Calculated properties

gibbsite aluminum hydroxide | r2SCAN+rVV10 | mean electron mass: 0.47 m_e
SrMg3Si3 [Cmcm] | r2SCAN | energy of formation: -0.3 eV/atom
BaGa2As2O7 [R32] | r2SCAN | calculated least direct gap: 4.63 eV
Fr4O5Te [I4] | r2SCAN + SOC | valence spin splitting: 3 meV | conduction spin splitting: 0.00 meV
Rb2HgZrCl6 [R-3] | HSE06 | calculated least direct gap: 3.08 eV | calculated band gap with spin-orbit coupling: 3.06 eV | calculated least direct gap with spin-orbit coupling: 3.08 eV
Sr<sub>2</sub>Pt<sub>3</sub>O<sub>8</sub> [C2/m] | r2SCAN | mean Bader charge (Sr): 1.65 e | mean Bader charge (Pt): 1.57 e | mean Bader charge (O): -1.00 e
Na2InSbSe4 [P2/m] | r2SCAN+rVV10 | volume: 25 Å³/atom
Rb<sub>2</sub>PaSb<sub>2</sub>S<sub>6</sub> [C2/m] | r2SCAN+rVV10 | sizes of spin moments (with spin-orbit coupling, Pa): 0.84 μB | net spin moment (with spin-orbit coupling): 0.92 μB per formula unit
BaCu<sub>2</sub>SbAs [P4/nmm] | r2SCAN | reflectance (450 nm): 42 % | reflectance (550 nm): 31 % | reflectance (633 nm): 28 % | reflectance (650 nm): 30 %
C<sub>17</sub>H<sub>15</sub>N<sub>3</sub>O<sub>3</sub> [Cc] | r2SCAN+rVV10 shifted to the HSE06 gap | refractive index at 589 nm (at 9° from c): 1.79 | refractive index at 589 nm (along b): 1.83 | refractive index at 589 nm (nearly perpendicular to the bc plane): 2.08
Sr<sub>2</sub>Cu<sub>3</sub>AuAl<sub>4</sub> [P-4m2] | r2SCAN | mean Bader basin volume (Sr): 18.5 Å³ | mean Bader basin volume (Cu): 24.5 Å³ | mean Bader basin volume (Au): 31.0 Å³ | mean Bader basin volume (Al): 13.9 Å³
K<sub>2</sub>TbErSe<sub>4</sub> [P2/m] | r2SCAN+rVV10 shifted to the HSE06 gap | refractive index at 589 nm (perpendicular to the ab plane): 2.31 | refractive index at 589 nm (along b): 2.48 | refractive index at 589 nm (along a): 2.48